DFT results

| Crystal | Space group | Functional | Remark | E_form [eV/atom] |
|---|---|---|---|---|
| VK2Cl3F | Immm | GGA-PBEsol | not the ground state | -1.90 |
| KNaIn2IBr3 | Pm | SCAN | doubtful: it includes the strain energy of another functional's geometry | -1.31 |